{"compound": "hexagonal La₂O₃", "space_group": "#164", "system": "Al(La)-N(O) pair", "method": "PBE0", "remark": "the host may rearrange around N_O(+2)", "association energy (energy cost of separating the pair) for (Al(La)-N(O))[2+] from Al(La)[0] + N(O)[2+] [eV]": 0.95}
{"compound": "baddeleyite-type HfO₂", "system": "Mg(Hf)-W(Hf) pair", "method": "hybrid DFT (HSE06)", "remark": "the host may rearrange around Mg_Hf–W_Hf(+2); the host may rearrange around Mg_Hf(+2)", "association energy (energy cost of separating the pair) for Fermi level at the host's own trapped hole's level [eV]": -0.23}
{"compound": "GaP", "system": "Zn(Ga)-V(P) pair", "method": "DFT (r2SCAN)", "remark": "v_P can rearrange into a lower defect", "association energy (energy cost of separating the pair) for (Zn(Ga)-V(P))[2+] from Zn(Ga)[-] + V(P)[3+] [eV]": 1.38, "association energy (energy cost of separating the pair) for (Zn(Ga)-V(P))[0] from Zn(Ga)[-] + V(P)[+] [eV]": 0.80, "association energy (energy cost of separating the pair) for (Zn(Ga)-V(P))[-] from Zn(Ga)[-] + V(P)[0] [eV]": 0.58, "association energy (energy cost of separating the pair) for (Zn(Ga)-V(P))[2-] from Zn(Ga)[-] + V(P)[-] [eV]": -0.06}
{"compound": "cubic Sc2O3", "space_group": "Ia-3", "system": "Al on Sc's site next to N on O's site", "method": "DFT (r2SCAN)", "remark": "the host may rearrange around Al_Sc–N_O(+3)", "association energy (energy cost of separating the pair) for (Al(Sc)-N(O))[3+] from Al(Sc)[0] + N(O)[3+] [eV]": 0.84}
{"compound": "AlN", "system": "Li(Al)-O(N) pair", "method": "PBE0", "association energy (energy cost of separating the pair) for (Li(Al)-O(N))[+] from Li(Al)[0] + O(N)[+] [eV]": 0.97, "association energy (energy cost of separating the pair) for (Li(Al)-O(N))[0] from Li(Al)[-] + O(N)[+] [eV]": 1.54, "association energy (energy cost of separating the pair) for (Li(Al)-O(N))[-] from Li(Al)[2-] + O(N)[+] [eV]": 2.11}
{"compound": "Si", "system": "Sb(Si)-Siᵢ pair", "method": "hybrid DFT (HSE06)", "remark": "Sb_Si–Si_i(+1) is lower with its parts further apart", "association energy (energy cost of separating the pair) for Fermi energy at mid-gap [eV]": -0.19}
{"compound": "monoclinic InGaZnO₄", "space_group": "#10", "system": "Si(Ga)-Zn(Ga) pair, ordered alloy structure", "method": "hybrid DFT (HSE06)", "association energy (energy cost of separating the pair) for Fermi energy at the valence band edge [eV]": 0.20, "association energy (energy cost of separating the pair) for Fermi energy at mid-gap [eV]": 0.57, "association energy (energy cost of separating the pair) for Fermi energy at the conduction band edge [eV]": 0.57, "association energy (energy cost of separating the pair) for neutral defects [eV]": 2.94}
{"compound": "GaN", "system": "B(Ga)-V(Ga) pair", "method": "hybrid DFT (HSE06)", "remark": "B_Ga–v_Ga can rearrange into a lower defect", "association energy (energy cost of separating the pair) for (B(Ga)-V(Ga))[+] from B(Ga)[0] + V(Ga)[+] [eV]": 0.49, "association energy (energy cost of separating the pair) for (B(Ga)-V(Ga))[0] from B(Ga)[0] + V(Ga)[0] [eV]": 0.46, "association energy (energy cost of separating the pair) for (B(Ga)-V(Ga))[-] from B(Ga)[0] + V(Ga)[-] [eV]": 0.49, "association energy (energy cost of separating the pair) for (B(Ga)-V(Ga))[2-] from B(Ga)[0] + V(Ga)[2-] [eV]": 0.48, "association energy (energy cost of separating the pair) for (B(Ga)-V(Ga))[3-] from B(Ga)[0] + V(Ga)[3-] [eV]": 0.40}
{"compound": "Si2N2O", "space_group": "Cmc21", "system": "vacancy of O next to a vacancy of Si", "method": "hybrid DFT (HSE06)", "remark": "v_O–v_Si(-3) may not be converged; v_Si(-3) may not be converged; v_Si can rearrange into a lower defect", "association energy (energy cost of separating the pair) for (V(O)-V(Si))[3-] from V(O)[0] + V(Si)[3-] [eV]": 2.57}
{"compound": "α-quartz SiO₂", "system": "Zr(Si)-Kᵢ pair", "method": "hybrid DFT (HSE06)", "remark": "the host may rearrange around Zr_Si–K_i(-1); Zr_Si–K_i(-1) may not be converged; the host may rearrange around K_i(-1)", "association energy (energy cost of separating the pair) for Fermi energy at the conduction band edge [eV]": 0.13}
{"compound": "baddeleyite (ZrO₂)", "system": "V(Zr)-Hᵢ pair", "method": "DFT (r2SCAN)", "remark": "the host may rearrange around v_Zr–H_i(0); the host may rearrange around v_Zr(-1); v_Zr can rearrange into a lower defect", "association energy (energy cost of separating the pair) for (V(Zr)-Hᵢ)[0] from V(Zr)[-] + Hᵢ[+] [eV]": 1.54}
{"compound": "α-Al₂O₃", "system": "C(Al)-Ti(Al) pair", "method": "DFT (r2SCAN)", "remark": "C_Al–Ti_Al(-4) has rearranged away from the named sites; the host may rearrange around C_Al–Ti_Al(-4); the host may rearrange around C_Al(-3)", "association energy (energy cost of separating the pair) for (C(Al)-Ti(Al))[4-] from C(Al)[3-] + Ti(Al)[-] [eV]": 1.55}
{"compound": "ZnO", "system": "Si(Zn)-Sn(Zn) pair", "method": "hybrid DFT (HSE06)", "association energy (energy cost of separating the pair) for Fermi energy at the conduction band edge [eV]": 0.31, "association energy (energy cost of separating the pair) for neutral defects [eV]": 0.31}
{"compound": "beta-Ga2O3", "space_group": "C2/m", "system": "Ca on Ga's site next to Sn on Ga's site", "method": "DFT (r2SCAN)", "association energy (energy cost of separating the pair) for (Ca(Ga)-Sn(Ga))[+] from Ca(Ga)[0] + Sn(Ga)[+] [eV]": 0.17, "association energy (energy cost of separating the pair) for (Ca(Ga)-Sn(Ga))[0] from Ca(Ga)[-] + Sn(Ga)[+] [eV]": 0.46}
{"compound": "rutile TiO2", "space_group": "P42/mnm", "system": "vacancy of O next to a vacancy of O", "method": "hybrid DFT (HSE06)", "remark": "sensitive to the host's soft mode", "association energy (energy cost of separating the pair) for Fermi level at the host's own trapped electron's level [eV]": -0.08, "association energy (energy cost of separating the pair) for neutral defects [eV]": -0.08}
{"compound": "4H-SiC", "space_group": "P63mc", "system": "Cl on C's site next to Ga on Si's site", "method": "hybrid DFT (HSE06)", "association energy (energy cost of separating the pair) for Fermi energy at the valence band edge [eV]": 1.86, "association energy (energy cost of separating the pair) for Fermi energy at mid-gap [eV]": 2.09, "association energy (energy cost of separating the pair) for Fermi energy at the conduction band edge [eV]": 0.60, "association energy (energy cost of separating the pair) for neutral defects [eV]": 3.66}